First-principles data

Compound  System  Method  Remark  Energy to form the defect with net charge 0 and H2 intact [eV]
single H2 molecule in an interstitial position in amorphous InGaZnO4 cooled from the melt at 270 K/ps  average over void-adjacent sites, E_F = E_C, referenced to gas-phase H2  HSE06 hybrid DFT  a learned potential made the glass; not checked against measurements  0.16